rutile-type silicon dioxide, (110) slab, 12.0 Å thin film | PET-MAD-S 1.6 (machine-learned potential) | surface energy: 1.3 J/m²; vs experiment: SiO2 (amorphous): mean surface energy 0.259 J/m² (296 K, heat of solution)
ordered In0.2Ga0.6Al0.2P (R3m), (11-20) slab, 7.8 Å thin film | LDA | ionization energy: 5.6 eV
BC5Li (Amm2), (010) slab, 3.8 Å thin film | PBE | density of states within about 0.2 eV of the Fermi level: 0.171 states/eV per atom
Pb6SSe3Te2 (P3m1), Li substituting for Pb (site 6 of 6), 1 in 18 | r2SCAN | lattice constant a: 4.392 Å | lattice constant c: 21.64 Å | mean distance from the doped site to its 6 nearest neighbours: 3.009 Å | change in volume per atom: -1.937 %